Calculated properties

When a neutral Si atom on In's site in H-passivated InP(001) with a 2×2 reconstruction (one H per dimer, 1.39 nm² cell) is calculated with HSE06-D3(BJ)//r2SCAN+rVV10 (remark: r2SCAN+rVV10 missed its lab check), the segregation energy from the tenth atomic layer to the second atomic layer (negative if favourable) is -0.39 eV, the segregation energy from the tenth atomic layer to the fourth atomic layer (negative if favourable) is -0.57 eV and the segregation energy from the tenth atomic layer to the sixth atomic layer (negative if favourable) is -0.13 eV.
When CF2 adsorbed on bare TiN(100) (coverage 0.86 per nm², intact) is calculated with r2SCAN+rVV10, the surface distortion energy is 0.50 eV, the adsorbate contribution to the deformation energy is 0.72 eV, the adsorbate-surface interaction energy E_int at the adsorbed geometry is -3.63 eV, the nonlocal dispersion contribution to the adsorption energy is -0.22 eV, the ZPE change on adsorption is 0.07 eV and the harmonic wavenumber of the highest-frequency adsorbate mode is 1062 1/cm.
We ran ωB97M-V//ωB97X-D3(BJ) on the SiH₂ + NCO⁺ product channel in the gas-phase dissociation of SiH₂(NCO)⁺ (remark: not checked against measurements) and found that its fragmentation energy at 0 K is 8.09 eV.
We ran r2SCAN+rVV10 on wurtzite AlN containing 8.33 at.% indium relative to total cations ((0001)-oriented film at +3% biaxial strain, single Al₄₄In₄N₄₈ special quasirandom structure) (remark: this method missed its lab check) and found that its high-frequency dielectric constant perpendicular to the c axis is 4.49 and its ε∞,∥ is 4.62.
We ran r2SCAN with HSE06 band edges on substitutional Ru on the B site in BN (boron nitride) in F4̄3m, no. 216 (growth conditions chosen to minimise the dopant's formation energy, chemical potentials of 0 eV (Ru) and -1.6 eV (B) referenced to the elements) (remark: not converged with the cell's size; not checked against measurements) and found that its formation energy at the VBM for charge state +1 is 6.01 eV, its formation energy at the VBM for charge state 0 is 9.55 eV, its formation energy at the VBM for charge state -1 is 14.21 eV, its formation energy at the VBM for charge state -2 is 19.71 eV and its formation energy ΔEf with the Fermi level at the center of the bandgap is 8.91 eV.
When the gas-phase dissociation MoCl5(NHMe)⁺ → MoCl5⁺ + NHMe is calculated with ωB97M-V//ωB97X-D3(BJ) (remark: not checked against measurements; the ion is at best metastable), the fragmentation energy at 0 K is 1.70 eV.
We ran PBEsol + defect scattering theory on substitutional Cu on the Ni site in Al₃Ni₂ in P3̄m1, no. 164 (remark: not checked against measurements) and found that its direction-averaged residual resistivity per atomic percent in the dilute limit is 1.06 μΩ cm per at.%.
We ran DFT (LDA) on non-polar orthorhombic (Pbcn) HfO2 with Zr on 25% of the cation sites, with the dopants filling adjacent cation planes in turn, normal to the polar phase's a axis (stress-free, Hf24Zr8O64 cell) and found that its pseudocubic lattice parameter, shortest axis is 4.906 angstrom, its intermediate pseudocubic lattice constant is 5.146 angstrom and its pseudocubic long-axis length is 5.632 angstrom.
We ran HSE06 on r2SCAN geometries on an O atom (bonded to 2 Ga and 1 Zn; 3.25 Å from the defect) at an O vacancy holding one H (charge -1; as H on metal; the missing O was bonded to 1 In, 1 Ga and 1 Zn; nearest metals Zn at 1.5 Å, Ga at 2.0 Å, In at 2.8 Å, In at 3.2 Å and Ga at 3.3 Å) in a-InGaZnO₄ obtained at a quenching rate of 270 K ps⁻¹ (remark: such values missed their lab check; a learned potential made the glass; it may ionize in a larger cell; metals trap two of the electrons, and in HSE06 such forms are almost never as stable as charge +1) and found that its ¹⁷O quadrupole coupling constant (C_Q) is 5.59 MHz.
When an O vacancy with added H near the interface of SiO2 on 4H-SiC(11-20) (0.6 Å into the a-SiO₂ from interface 1) is calculated with DFT (r2SCAN) (remark: one site in one model; a metastable level in HSE06; the passivant doesn't stay bonded at the defect; the same calculation in HSE06 missed its lab check), the thermodynamic charge-state transition energy (+1/0) measured from the valence band top of 4H-SiC is 1.09 eV and the thermodynamic charge-state transition energy (0/-1) measured from the valence band top of 4H-SiC is 1.30 eV.
When the reaction Si-OH + HCl → Si-Cl + H2O of one molecule with one Si-OH bond in amorphous SiO₂ (OH/Si = 1/6, modeled as Si₃₆O₇₅H₆) (at one 1.62 Å bond picked for a low transition state, with the attacked Si bonded to 4 O, and the leaving O to 1 H and 1 Si at an angle of 118° to the bond, in the product) is calculated with r2SCAN+rVV10 (remark: the glass is a bond-switching model), the q_Bader(attacked Si) is 3.19 e and the QTAIM charge of the molecule's Cl atom is -0.76 e.
When gaseous TaFCl3 (name: trichlorofluorotantalum) is calculated with r2SCAN-D4//ωB97X-D3(BJ) (remark: not checked against measurements), the vertical IE is 7.77 eV, the IP_ad is 7.11 eV, the vertical first electron affinity is 1.13 eV, the EA (adiabatic) is 1.76 eV and the anion VDE is 2.63 eV.
We ran transition-state theory on HSE06-D3(BJ)//r2SCAN+rVV10 on the reaction Mo(CO)6 → Mo(CO)5* + CO at a full inhibitor layer of acetic acid (bound by AcOH + OH* → C2H3O2* + H2O; 3.4 per nm²), less one molecule per cell, on a-SiO₂ with a surface OH coverage of 4.1 per nm² (at a gas pressure of 10 Pa, in a 1.45 nm² simulation cell) (remark: not checked against measurements; one patch of a glass that a learned potential made; the slab has a lower form; with estimated vibrations) and found that its log10 of the net rate per site in s⁻¹ at 150 °C, ignoring competing reactions is -8.7, its log10 of the net rate per site in s⁻¹ at 250 °C, ignoring competing reactions is -6.9 and its log10 of the net rate per site in s⁻¹ at 350 °C, ignoring competing reactions is -5.7.
When the ionizing electron–Rh(CO)(PH₃) collision in the gas phase that yields the Rh(CO) cation, a neutral PH₃ fragment and 2 free electrons is calculated with PBE0-D3(BJ)//ωB97X-D3(BJ) (remark: not checked against measurements), the Eth (thermochemical, 0 K) is 9.25 eV.
When rock-salt MgO with 4 Be for Mg in 16 formula units (one quasi-random cell, (111) film at 0% biaxial strain, space group P1, pseudocubic axes a ≤ b ≤ c, single domain at 0 K and fixed strain) is calculated with DFT-PBEsol (remark: the same calculation in r2SCAN+rVV10 missed its lab check; for one orientation of the dopants; r2SCAN+rVV10 misses the rise in permittivity seen in real (Be,Mg)O films), the avg. static dielectric constant κ is 10.2, the static relative permittivity along the film normal is 9.58, the static relative permittivity along the a axis is 9.80, the static permittivity εb is 10.3 and the εc(0) is 10.6.
When substitutional Cl at the O site in a-InGaZnO with In:Ga:Zn = 4:2:3 (O site, pre-defect bonds to In of 2.10/2.11/2.18 Å, EF = EC, vs. ½Cl₂ and ½O₂) is calculated with HSE06 (relaxed in HSE06) (remark: a learned potential made the glass; not checked against measurements; one site in one model; may include the glass's own relaxation), the formation energy at charge +1 is 0.94 eV.
We ran r2SCAN+rVV10 on the Ti interstitial in zinc-blende indium phosphide (remark: this charge state isn't settled) and found that its Bader charge on Ti for defect charge state q = +4 is 1.56 e.
When Hf(NO3)4 adsorbed on a full inhibitor layer of acetylacetone (enol) (bound by Hacac + NH2* → C5H7O2* + NH3; 3.4 per nm²) on a-Si₃N₄ slab terminated by NH₂ (4.3 nm⁻²) and NH (4.3 nm⁻²) (at a gas pressure of 10 Pa, in a 1.16 nm² simulation cell) is calculated with transition-state theory on rev-vdW-DF2//r2SCAN+rVV10 (remark: not checked against measurements; one patch of a glass that a learned potential made; the slab has a lower form; with estimated vibrations), the log10 of the equilibrium fractional coverage by the intact molecule at 250 °C, ignoring reactions is -3.4.
We ran transition-state theory on optB88-vdW//r2SCAN+rVV10 on the reaction MoO2Cl2 → MoO2Cl* + Cl* at a full inhibitor layer of C6H6 (bound by C6H6 → C6H5* + ½ H2; 2.6 per nm²) on bare Mo(110) surface (at a gas pressure of 10 Pa, in a 1.54 nm² simulation cell) (remark: not checked against measurements; from a constrained structure, not a true saddle; the inhibitors move aside, over an unknown barrier; the rate leaves out the wait in a deeper state, so may be far too fast; the top may be a constrained point on the way into the layer; with estimated vibrations) and found that its Arrhenius Ea of the reaction from the adsorbed state at 400 °C is 0.60 eV, its log10[k(400 °C)/s⁻¹] for the adsorbed precursor state reacting is 9.1, its log10(k_rev/s⁻¹) at 400 °C is -1.0 and its log10 of the reactive sticking coefficient at 400 °C is 0.0.
When an O atom (bonded to 2 In, 1 Ga and 1 Zn at 1.88 to 2.37 Å) in amorphous phase of In-Ga-Zn-O with 2:1:2 cation stoichiometry (defect-free, melt-quenched sample 4) is calculated with LAK on r2SCAN geometries (remark: such values missed their lab check; a learned potential made the glass), the ¹⁷O quadrupole coupling constant (C_Q) is 2.25 MHz.
We ran B2GP-PLYP-D3(BJ)//ωB97X-D3(BJ) on the gas-phase ion-pair formation e⁻ + WO(OMe)2 → W(OMe)2⁺ + O⁻ + e⁻ (remark: not checked against measurements) and found that its Eth (thermochemical, 0 K) is 12.70 eV.
We ran a collision-limit estimate on r2SCAN-D4//PBE0-D3(BJ) on the gas-phase reaction Si(CH2SiMe3)(OMe)3 → Si(OMe)3 + CH2SiMe3 (remark: not checked against measurements) and found that its log10 of an upper bound on the high-pressure rate constant in s⁻¹ at 200 °C is -21.0, its log10 of an upper bound on the high-pressure rate constant in s⁻¹ at 300 °C is -13.7 and its log10 of an upper bound on the high-pressure rate constant in s⁻¹ at 400 °C is -8.6.
We ran transition-state theory on HSE06-D3(BJ)//r2SCAN+rVV10 on the reaction B2H6 → B2H5* + H* (opening one of the surface's Si-Si bonds) on Cl/Si(100)-(2×1) at one Cl per dimer atom (at a gas pressure of 10 Pa, in a 1.18 nm² simulation cell) (remark: r2SCAN+rVV10 missed its lab check on sticking probabilities; with estimated vibrations) and found that its log10[k(250 °C)/s⁻¹] for the adsorbed precursor state reacting is -12.0.
When Si₂H₆ on Si-terminated HfSi(210) (b < c < a setting) is calculated with rev-vdW-DF2 (remark: this method missed its lab check on binding energies), the Gibbs adsorption energy within the harmonic approximation at 200 °C and 10 Pa is -0.40 eV, the Gibbs adsorption energy within the harmonic approximation at 300 °C and 10 Pa is -0.13 eV and the Gibbs adsorption energy within the harmonic approximation at 400 °C and 10 Pa is 0.14 eV.
We ran hybrid DFT (HSE06) on substitutional Ir on the Zr site in m-zirconium dioxide (most stable configuration of each charge state) (remark: the spin is unsure; the supercell may bias an open shell's anisotropy; not checked against measurements) and found that its ε(+1/0) − E_VBM at ΔV/V = -1.5% (hydrostatic) is 1.728 eV, its ε(+1/0) − E_VBM at ΔV/V = +1.5% (hydrostatic) is 1.760 eV, its thermodynamic transition level ε(+1/0) relative to the valence band maximum under -2% biaxial strain in the (001) plane is 1.894 eV, its thermodynamic transition level ε(+1/0) relative to the valence band maximum under +2% biaxial strain in the (001) plane is 1.671 eV, its thermodynamic transition level ε(+1/0) relative to the valence band maximum, uniaxial stress along [100] giving -1% strain is 1.777 eV and its thermodynamic transition level ε(+1/0) relative to the valence band maximum, uniaxial stress along [100] giving +1% strain is 1.696 eV.
We ran vdW-DF2 on hexafluorobutadiene adsorbed on bare Cu(111) (molecular adsorbate, areal density 1.14 nm⁻²) and found that its closest bonding distance of adsorbate C to surface Cu is 2.12 angstrom.
When the reaction Rh(Me-amd)(CO)2* → Rh(CH3NC(CH3)NCH2)(CO)2* + H* on Rh(111) (Me-amd: N,N'-dimethylacetamidinate) is calculated with optB88-vdW//rev-vdW-DF2 (remark: this method puts whole depositions too far uphill; a bond is so stretched that an adsorbate may be little more than its pieces; a ligand is bound by another atom than usual), the reaction energy with each species adsorbed separately is -0.17 eV.
We ran harmonic transition-state theory on rev-vdW-DF2 on the reaction Ru(tmm)* → Ru* + tmm* on Ru(10-15) (tmm: trimethylenemethane) (remark: this method missed its lab check on barriers; the saddle is mainly another motion than the bond's breaking) and found that its log10 of the forward rate constant in s⁻¹ at 200 °C is 8.5, its log10 of the forward rate constant in s⁻¹ at 300 °C is 9.2, its log10 of the forward rate constant in s⁻¹ at 400 °C is 9.7 and its log10 kb (s⁻¹ per site, unit coverages) at 300 °C is 9.4.
When the addition of H₂O to aqueous [GeCl₃(OH)] with loss of H⁺ to form [GeCl₃(OH)₂]⁻ is calculated with r2SCAN-D4/SMD//B3LYP-D4 with no outer waters and a literature proton hydration energy (remark: the same calculation in ωB97M-V/SMD missed its lab check; the method's mean absolute error on like measurements is 4.0 log units), the acid dissociation constant (pKa) at 25 °C is -1.1.
When the reaction 1/2 [Cu(iPr-amd)]2(g) + 2 Al(C2H5)3(g) → CuAl(s) + Al(iPr-amd)(C2H5)2(g) + 4 C2H4(g) + 2 H2(g) (iPr-amd: N,N'-diisopropylacetamidinate) is calculated with optB88-vdW//rev-vdW-DF2 (remark: this method missed its lab check, putting depositions too far uphill), the electronic reaction energy ΔEr is 1.05 eV, the ΔG_rxn (200 °C, each gas at 1 bar) is -2.22 eV, the ΔG_rxn (300 °C, each gas at 1 bar) is -2.79 eV and the ΔG_rxn (400 °C, each gas at 1 bar) is -3.36 eV.
We ran ωB97M-V//ωB97X-D3(BJ) on gaseous OsOCl (name: chlorooxoosmium) and found that its proportion of Os 5d character in the vertically ionised molecular orbital is 93 %, its proportion of Cl 3p character in the vertically ionised molecular orbital is 6 % and its r_rms of the orbital vacated on vertical ionisation is 1.2 angstrom.
We ran ωB97M-V//ωB97X-D3(BJ) on the gas-phase dissociative ionization e⁻ + Ru(allyl)I(CO)2 → Ru(allyl)I(CO)⁺ + CO + 2 e⁻ (remark: not checked against measurements) and found that its Eth (thermochemical, 0 K) is 9.24 eV.